{"formula": "AlCo3Mn2", "sg": "Cmmm", "xc": "PET-OMat-S (machine-learned potential)", "heat of formation [eV per atom]": -0.25}
{"formula": "Rh4ZrMg2Ge", "sg": "P4/mmm", "xc": "HSE06", "heat of formation [eV per atom]": -0.94}
{"formula": "Ag2RuSc3", "sg": "P4/mmm", "xc": "r²SCAN", "heat of formation [eV per atom]": -0.45}
{"formula": "AlInNa2Se3S", "sg": "P1", "xc": "PET-OMAD-S (machine-learned potential)", "heat of formation [eV per atom]": -0.92}
{"formula": "KRbCs2I4", "sg": "Cmmm", "xc": "r²SCAN", "heat of formation [eV per atom]": -1.85}
{"formula": "AlInPAs", "sg": "Cc", "xc": "r²SCAN", "heat of formation [eV per atom]": -0.53}
{"formula": "Lu4Si3GeS4", "sg": "I-42m", "xc": "MACE-MPA-0 (machine-learned potential)", "heat of formation [eV per atom]": -1.30}
{"formula": "TiVC", "sg": "P21/m", "xc": "r²SCAN+SOC", "heat of formation [eV per atom]": -0.64}
{"formula": "In5Hf", "sg": "Cmmm", "xc": "r²SCAN", "heat of formation [eV per atom]": -0.02}
{"formula": "Al5AgY3", "sg": "P-62m", "xc": "PET-MAD-S 1.6 (machine-learned potential)", "heat of formation [eV per atom]": -0.53}
{"formula": "In2Al4AsP3Sb2", "sg": "C2", "xc": "PET-OMat-S+D3(BJ) (machine-learned potential)", "heat of formation [eV per atom]": -0.25}
{"formula": "GaBP2", "sg": "P3m1", "xc": "PET-OMat-S (machine-learned potential)", "heat of formation [eV per atom]": -0.15}
{"formula": "SnSr4Se5", "sg": "R-3m", "xc": "PBEsol", "heat of formation [eV per atom]": -1.73}
{"formula": "Ti5Sc", "sg": "P-62m", "xc": "RPA@r²SCAN", "heat of formation [eV per atom]": 0.03}
{"formula": "ordered Hg0.5Zn0.5Se", "sg": "I-42d", "xc": "WC", "remark": "doubtful: it includes the strain energy of another functional's geometry", "heat of formation [eV per atom]": -0.44}
{"formula": "LiK2AlCl6", "sg": "Fm-3m", "xc": "HSE06", "heat of formation [eV per atom]": -1.88}